{"compound": "Ni2Ga2Al", "space_group": "P-3m1, no. 164", "system": "(11-20)-oriented surface, 6.0 Å slab", "method": "DFT-LDA", "computed band-gap energy [eV]": 0.00}
{"compound": "BaSrPBr", "space_group": "R3m, no. 160", "system": "(11-20)-oriented surface, 4.5 Å slab", "method": "r2SCAN meta-GGA", "electron affinity χ [eV]": 1.65}
{"compound": "PtNiAl2", "space_group": "Fm-3m, no. 225", "system": "(110)-oriented surface, 4.2 Å slab", "method": "r2SCAN meta-GGA", "average distance from each atom to its closest neighbor [Å]": 2.533, "extent of the slab's atomic coordinates along the surface normal [Å]": 2.157, "minimum atomic pair distance r_min [Å]": 2.528}
{"compound": "In2Ga5P3Sb4", "space_group": "Cm, no. 8", "system": "Te(P) (next to 4 In), site fraction 1/9", "method": "SevenNet-0 (machine-learned potential)", "substitution energy E_sub [eV]": -0.13}
{"compound": "In3GaAs4", "space_group": "Pmm2", "system": "Si substituting for In (site 2 of 2), 1 in 12", "method": "DFT (PBEsol)", "substitution energy E_sub [eV]": 1.02}
{"compound": "BaAl2Sn2", "space_group": "I4/mmm", "system": "neutral Al vacancy, 25-atom cell", "method": "r2SCAN meta-GGA", "average DOS within approximately ±0.4 eV of the Fermi level [states/eV per atom]": 0.392}
{"compound": "AgNCO", "space_group": "Cmcm, no. 63", "system": "Cr(Ag), 12.5% Cr substitution", "method": "r²SCAN+D3(BJ)", "a-axis length [Å]": 3.461, "lattice parameter b [Å]": 10.88, "cell parameter along the c axis [Å]": 6.030, "mean distance between the dopant and its 2 nearest neighbours [Å]": 2.167, "per-atom volume change ΔV/V0 [%]": -4.107}
{"compound": "Ti4MoCu3", "space_group": "P4/mmm, no. 123", "system": "Va(Cu)^{0} (next to 6 Cu and 8 Ti), 32-atom host supercell", "method": "PBEsol+DMFT", "max. long-lived d moment (PM state) [μB]": 0.611, "largest instantaneous d-electron local moment [μB]": 1.754}
{"compound": "AuAg4Sn", "system": "(010)-oriented film, ~9 Å thick, indexed on the ordered crystal's axes, outermost Sn replaced by In", "method": "DFT (PBEsol)", "average DOS within approximately ±0.2 eV of the Fermi level [states/eV per atom]": 0.398}
{"compound": "K3NbO2S2", "space_group": "Fmm2, no. 42", "method": "r2SCAN meta-GGA", "electron band mass [m₀]": 1.29}
{"compound": "ordered Hf1.5Ti0.5Pd", "space_group": "P4mm, no. 99", "system": "(110)-oriented surface, 6.8 Å slab", "method": "r2SCAN meta-GGA", "surface energy γ [J/m^2]": 2.03}
{"compound": "A15 Nb3Ir", "system": "Lu(Nb), site fraction 1/24", "method": "TM", "remark": "doubtful: it includes the strain energy of another functional's geometry", "substitution energy E_sub [eV]": 0.78}